First-principles data

According to TASK on r2SCAN geometries, GaAlAs2:Mg (P-4m2, [Mg] = 3.4×10²⁰ cm⁻³, 3.12% of Al sites) (ordered alloy, periodic array of neutral dopants, at the undoped r2SCAN lattice, no spin-orbit coupling) (remark: not checked against measurements) has a band velocity at the Fermi surface normalized to the undoped band's (corrected for the dopant array's band folding) of 0.94, a spectral weight of the unfolded band at the Fermi surface of 90 %, a Mg-projected weight of the band at EF of 0.5 % and a host band weight on the substitution site before doping (at the Fermi surface) of 0.2 %.
According to LAK on r2SCAN geometries, InGaZnO4 (R3m) with Sb on 4% of the Zn sites (4.9×10²⁰ cm⁻³) (crystal with Ga and Zn in separate layers, periodic array of neutral dopants, at the undoped r2SCAN lattice, site symmetry m, no spin-orbit coupling) (remark: not checked against measurements) has a band velocity at the Fermi surface normalized to the undoped band's (corrected for the dopant array's band folding) of 0.89, a spectral weight of the unfolded band at the Fermi surface of 90 %, a Sb-projected weight of the band at EF of 2.1 % and a host band weight on the substitution site before doping (at the Fermi surface) of 0.4 %.
According to HSE06 on r2SCAN geometries, cubic BN (F-43m) doped with O on 3.12% of the N sites (2.7×10²¹ cm⁻³) (periodic array of neutral dopants, at the undoped r2SCAN lattice, no spin-orbit coupling) (remark: not checked against measurements; the mass is rough, as the band is strongly mixed) has a band velocity at the Fermi surface normalized to the undoped band's (corrected for the dopant array's band folding) of 0.99.
At the TASK on r2SCAN geometries level, wurtzite CdS (P63mc) with Cl on 6.25% of the S sites (1.2×10²¹ cm⁻³) (periodic array of neutral dopants, at the undoped r2SCAN+rVV10 lattice, no spin-orbit coupling) (remark: not checked against measurements) shows a band velocity at the Fermi surface normalized to the undoped band's (corrected for the dopant array's band folding) of 0.99, a spectral weight of the unfolded band at the Fermi surface of 92 %, a Cl-projected weight of the band at EF of 3.8 % and a host band weight on the substitution site before doping (at the Fermi surface) of 3.0 %.
According to HSE06 on r2SCAN geometries, GaAlAs2:S (P-4m2, [S] = 6.8×10²⁰ cm⁻³, 3.12% of As sites) (ordered alloy, periodic array of neutral dopants, at the undoped r2SCAN lattice, no spin-orbit coupling) (remark: not checked against measurements) has a band velocity at the Fermi surface normalized to the undoped band's (corrected for the dopant array's band folding) of 0.99, a spectral weight of the unfolded band at the Fermi surface of 90 %, a S-projected weight of the band at EF of 3.4 % and a host band weight on the substitution site before doping (at the Fermi surface) of 1.1 %.
At the LAK on r2SCAN geometries level, InSb (F-43m) with Sn on 3.12% of the In sites (4.5×10²⁰ cm⁻³) (periodic array of neutral dopants, at the undoped r2SCAN+rVV10 lattice, no spin-orbit coupling) (remark: not checked against measurements) shows a band velocity at the Fermi surface normalized to the undoped band's (corrected for the dopant array's band folding) of 1.07, a spectral weight of the unfolded band at the Fermi surface of 95 %, a Sn-projected weight of the band at EF of 8.6 % and a host band weight on the substitution site before doping (at the Fermi surface) of 1.6 %.
According to HSE06 on r2SCAN geometries, F-43m BAs containing 5.7×10²⁰ cm⁻³ of S_As defects (1.56% of As sites) (periodic array of neutral dopants, at the undoped r2SCAN lattice, no spin-orbit coupling) (remark: not checked against measurements) has a band velocity at the Fermi surface normalized to the undoped band's (corrected for the dopant array's band folding) of 0.96, a spectral weight of the unfolded band at the Fermi surface of 85 %, a S-projected weight of the band at EF of 5.3 % and a host band weight on the substitution site before doping (at the Fermi surface) of 0.9 %.
According to r2SCAN meta-GGA, GaAlAs2 (P-4m2) containing 1.4×10²¹ Mg atoms/cm³ in place of 12.5% of the Ga atoms (ordered alloy, periodic array of neutral dopants, at the undoped r2SCAN lattice, no spin-orbit coupling) (remark: not checked against measurements) has a band velocity at the Fermi surface normalized to the undoped band's (corrected for the dopant array's band folding) of 0.91, a spectral weight of the unfolded band at the Fermi surface of 83 %, a Mg-projected weight of the band at EF of 1.3 % and a host band weight on the substitution site before doping (at the Fermi surface) of 1.9 %.
At the TASK on r2SCAN geometries level, chlorine-doped cubic-phase ZnS (F-43m) (Cl on 3.12% of S sites, 8.0×10²⁰ Cl atoms per cm³) (periodic array of neutral dopants, at the undoped r2SCAN lattice, no spin-orbit coupling) (remark: not checked against measurements) shows a band velocity at the Fermi surface normalized to the undoped band's (corrected for the dopant array's band folding) of 0.97, a spectral weight of the unfolded band at the Fermi surface of 90 %, a Cl-projected weight of the band at EF of 3.5 % and a host band weight on the substitution site before doping (at the Fermi surface) of 1.7 %.
At the TASK on r2SCAN geometries level, fluorine-doped α-Ga2O3 (R-3c), 2.08% O-site substitution, 1.3×10²¹ cm⁻³ (periodic array of neutral dopants, at the undoped r2SCAN lattice, no spin-orbit coupling) (remark: not checked against measurements) shows a band velocity at the Fermi surface normalized to the undoped band's (corrected for the dopant array's band folding) of 1, a spectral weight of the unfolded band at the Fermi surface of 98 %, a F-projected weight of the band at EF of 0.7 % and a host band weight on the substitution site before doping (at the Fermi surface) of 1.0 %.
According to LAK on r2SCAN geometries, wurtzite CdS (P6₃mc) in which 2.78% of the Cd sites hold Ga, a dopant density of 5.5×10²⁰ cm⁻³ (periodic array of neutral dopants, at the undoped r2SCAN+rVV10 lattice, no spin-orbit coupling) (remark: not checked against measurements) has a band velocity at the Fermi surface normalized to the undoped band's (corrected for the dopant array's band folding) of 0.99, a spectral weight of the unfolded band at the Fermi surface of 90 %, a Ga-projected weight of the band at EF of 6.4 % and a host band weight on the substitution site before doping (at the Fermi surface) of 1.3 %.
At the LAK on r2SCAN+rVV10 geometries level, Mn-doped 2H-MoSe2 (P63/mmc) with 4.17% of Mo sites substituted (6.7×10²⁰ cm⁻³) (bulk layered crystal, periodic array of neutral dopants, at the undoped r2SCAN+rVV10 lattice, site symmetry mm2, no spin-orbit coupling) (remark: not checked against measurements; another form is close in energy, and other methods may prefer it) shows a doped-to-undoped conduction band velocity ratio at the filling level for one electron per dopant, corrected for supercell band folding of 0.98, an unfolded conduction-band spectral weight at the Fermi level expected for one electron per dopant of 81 %, a Mn character of the conduction band at the Fermi level corresponding to one electron per dopant of 0.8 % and a projected weight of the undoped conduction band on the atom to be replaced, at the level one electron per dopant would reach of 3.1 %.